| Formula | Symmetry | Case | Method | Minimum F-Si distance [angstrom] | Minimum F-Ti distance [angstrom] | Shortest F–V_Si distance [angstrom] |
|---|---|---|---|---|---|---|
| TiSi2 | Fddd | F(i), competing low-energy geometry with off-lattice host Si, F coordination: 2 Si + 1 Ti, d(F–nearest ideal Si site) = 1.14 Å | DFT-r2SCAN | 1.77 | 2.26 | 1.4 |